Al$_{4}$Fe$_{2}$Be$_{5}$ (C2/m), biaxial ε$_{∥}$ = -1.2%, (001) plane
functional: DFT-PBEsol
theoretical energy band gap: 0.00 eV

WCuO$_{3}$ (Pm$\bar{3}$m)
functional: PBE+U
theoretical energy band gap: 0.00 eV

antifluorite Mg2Sn (Fm-3m), at 0.5 GPa
functional: DFT-PBEsol
theoretical energy band gap: 0.00 eV
measured: Mg2Sn (antifluorite, Fm-3m) at ambient pressure: band gap 0.21 eV (298 K)

Ga$_{4}$P$_{3}$As (Cm), [010] axis strained uniaxially by -3%
functional: HSE06@PBE
theoretical energy band gap: 1.76 eV
measured: GaP0.75As0.25 (alloy, F-43m): band gap 2.12 eV (300 K, indirect, single-crystal epitaxial film, optical measurement)

Co3O4 (Fd-3m), at 4.5 GPa
functional: mBJ
theoretical energy band gap: 0.00 eV

InGaPSb (Pm), -0.75% uniaxial strain along [100]
functional: DFT-PBEsol
theoretical energy band gap: 0.00 eV

Fe$_{2}$Mn$_{3}$LiO$_{8}$ (R3m), at 6 GPa
functional: DFT-PBEsol
theoretical energy band gap: 0.00 eV

RhSc (Pm$\bar{3}$m), using the YRh cell parameters
functional: DFT-PBEsol
theoretical energy band gap: 0.00 eV
measured: unstrained RhSc (CsCl type, Pm-3m): band gap 0 eV (a metal, no gap)